We ran r2SCAN+rVV10 on the reaction Si-H + CH3OH → Si-OCH3 + H2 of one molecule with one Si-H bond in hydrogenated amorphous silicon, with 10% H (modelled as H12Si108) (mean over 3 typical bonds) (remark: this method missed its lab check on reaction energies; a learned potential made the glass; some cells of the glass have a lower form) and found that its reaction energy (from the free gas and the empty glass, with the by-product removed to the gas, negative if favourable) is -0.02 eV.
We ran rev-vdW-DF2 on NH2_ads → NH_ads + H_ads on silicon-terminated Mo5Si3(110) (remark: not checked against measurements) and found that its reaction energy (each species adsorbed separately) is -0.20 eV.
When the reaction Si-O + H2S → Si-SH + H-O of one molecule with one Si-O bond in Si28B6P4O75 glass (a borophosphosilicate with Si, B and P in the atomic proportions 14:3:2) (at one 1.66 Å bond in a linkage with Si–O–P angle 123°, chosen for a low saddle-point energy, nearest neighbours 4 O for the attacked Si and 1 P plus 1 Si for the leaving O) is calculated with r2SCAN+rVV10 (remark: this method missed its lab check on reaction energies; the glass is a bond-switching model; other bonds change too; includes a lasting rearrangement of the glass), the reaction energy (from the free gas and the empty glass, negative if favourable) is 0.09 eV.
When the elementary step Al(acac)(CH3)2* → Al(CH3)2* + acac* on Mo(111) (acac: acetylacetonate) is calculated with r2SCAN+rVV10//rev-vdW-DF2 (remark: this method puts whole depositions too far uphill), the reaction energy (each species adsorbed separately) is -0.07 eV.
We ran r2SCAN+rVV10//rev-vdW-DF2 on the reaction AlH2(Cp)* → AlH(Cp)* + H* on Al/Cu-terminated η2-CuAl(001) (axes b < c < a) (remark: this method puts whole depositions too far uphill) and found that its reaction energy (each species adsorbed separately) is 0.42 eV.
When the reaction Ge-Se + H2 → Ge-H + H-Se of one molecule with one Ge-Se bond in amorphous GeSe (lowest found in a search over such bonds) is calculated with r2SCAN+rVV10 (remark: this method missed its lab check on reaction energies; a learned potential made the glass), the reaction energy (from the free gas and the empty glass, negative if favourable) is 0.09 eV.
We ran r2SCAN+rVV10//rev-vdW-DF2 on the reaction Ni(CH3N(CH3)CH2C(CH3)O)(dmap)* → Ni(dmap)* + CH3N(CH3)CH2C(CH3)O* on Al-terminated NiAl(100) (dmap: 1-dimethylamino-2-propoxide) (remark: this method puts whole depositions too far uphill; close to its periodic image, so may depend on the cell's size) and found that its reaction energy (each species adsorbed separately) is -1.08 eV.
We ran r2SCAN+rVV10//rev-vdW-DF2 on the reaction HfCp2N* + H* → HfCpN* + CpH* on Hf/N-terminated HfN(100) (remark: this method puts whole depositions too far uphill; an adsorbate's ring lies on the surface, and has nearly left its metal) and found that its reaction energy (each species adsorbed separately) is 0.71 eV.
We ran r2SCAN+rVV10 on the reaction Hf(NMe2)4 → Hf(NMe2)3* + NMe2* (dissociative adsorption) on rutile SnO2(110), clean surface (periodic surface cell, 1.29 nm²) (remark: not checked against measurements; other bonds change too; sensitive to the slab's thickness) and found that its reaction energy (from the separated reactants to the product) is -5.34 eV.
We ran RPBE//r2SCAN+rVV10 on the reaction GeH3* → GeH2* + H* (decomposition of an adsorbed fragment; the group's H moves to a surface Ge atom that is two bonds from its site, and its Ge atom bonds to a surface Ge atom that is two bonds from its site) at the two atoms of one dimer (Ge-GeH3 and Ge-H) on otherwise clean 2×1-reconstructed Ge(001) under an in-plane strain of −3.0% (periodic surface cell, 2.41 nm²) (remark: not checked against measurements; a state with two lone dangling bonds may have a lower, spin-polarized form) and found that its reaction energy is 0.35 eV.
When the reaction O-SiH2(NEt2)* + H2O2 → O-SiH2(OOH)* + HNEt2 (co-reactant's ligand exchange; following O-H* + SiH2(NEt2)2 → O-SiH2(NEt2)* + HNEt2; the grafted Si is bonded to one O of the surface) on α-cristobalite SiO2(101) surface with 4.9 single silanol groups/nm² (slab area 1.63 nm² per cell) is calculated with HSE06-D3(BJ)//r2SCAN+rVV10 (remark: not checked against measurements; other bonds change too), the reaction energy (from the separated reactants to the separated products) is -0.22 eV, the reaction energy (from the separated reactants to the adsorbed products, before desorption) is -1.03 eV and the desorption energy of the gaseous product is 0.80 eV.
We ran optB88-vdW//rev-vdW-DF2 on Rh(CH2CHCH2)2* + H* → Rh(CH2CHCH2)* + CH3CHCH2* on Rh(100) (remark: this method puts whole depositions too far uphill) and found that its reaction energy (each species adsorbed separately) is 0.20 eV.